Calculated properties

Within GFN1-xTB (tight binding), cubic NbRu₇ in No. 225 is found to have a bulk modulus B of 213 GPa.